r2SCAN run on hexagonal GaN, sodium replacing gallium, charge -1, Cs but nearly C3v symmetry, local vibrational mode: the 2nd highest of 8, mostly of atoms other than the defect's Na (remark: may lie within the host's longitudinal optical band) finished: mode kinetic energy fraction on N at 2.20 Å from the defect's Na = 0.33, mode kinetic energy fraction on N at 2.19 Å from the defect Na atom (higher value of 2 such neighbors) = 0.27, kinetic energy distribution (KED) fraction for the more weakly contributing of 2 N atoms located 2.19 Å from the defect Na = 0.12
r2SCAN run on 4H-SiC, carbon-on-silicon antisite next to titanium replacing silicon, 4H polytype, charge -1, C1 symmetry, local vibrational mode: the highest of 5, mostly of atoms other than the defect's C, in a phonon gap finished: modal kinetic energy fraction (one C at 1.66 Å from the defect C) = 0.17, modal kinetic energy fraction (one C at 1.69 Å from the defect C) = 0.16, modal kinetic energy fraction (one C at 1.70 Å from the defect C) = 0.10, kinetic energy fraction of the mode localized on a C atom near the defect = 0.07, modal kinetic energy fraction (one C at 1.60 Å from the defect C) = 0.06